First-principles data

Formula; Symmetry; System; Method; Computed direct gap E_g,dir [eV]; expt.
CsRbSr2I6; P4/mmm; at 2 GPa; GGA-PBE; 3.853; -
dolomite-type BaB2TiO6; R-3, #148; -; HSEsol; 4.199; -
BaSnP2O8; C2/m; -3% uniaxial strain along [010]; HSE06; 5.712; unstrained BaSnP2O8 (C2/m): optical gap 3.65 eV (UV absorption edge, UV-Vis absorption)
ordered Ga0.5Al0.5As; P3m1, #156; +3.6% biaxial strain parallel to (0001); HSE06@PBE; 1.065; -